First-principles data

r2SCAN+rVV10 run on Pm-3m LaCd(110) on F-43m BN(110) finished: shortest film–substrate distance = 2.44 Å, interface dipole = -1.28 eV
r2SCAN+rVV10 run on fcc Au(111)/spinel ZnRh2O4(111) junction finished: shortest film–substrate distance = 2.46 Å, interface dipole = 0.828 eV
r2SCAN+rVV10 run on orthorhombic RuB2(001)/monoclinic ZrO2(110) junction finished: shortest film–substrate distance = 2.05 Å, interface dipole = -0.129 eV
r2SCAN+rVV10 run on cubic YN(100)/SiO2(001) (I-42d) junction finished: shortest film–substrate distance = 1.76 Å, interface dipole = -4.01 eV
r2SCAN+rVV10 run on tetragonal Ni3P(110)/cubic BaF2(110) junction finished: shortest film–substrate distance = 2.05 Å, interface dipole = 1.93 eV
r2SCAN+rVV10 run on cubic BaTe(100)/trigonal SiO2(10-11) junction, coincidence cell 2 finished: shortest film–substrate distance = 2.36 Å
r2SCAN+rVV10 run on P63mc MoN(11-20) on Fd-3m ZnGa2O4(111), fit 2 finished: shortest film–substrate distance = 1.99 Å, interface dipole = 1.84 eV
r2SCAN+rVV10 run on Pm-3m LaB6(111) on I-42d SiO2(101) finished: shortest film–substrate distance = 1.50 Å, interface dipole = -1.61 eV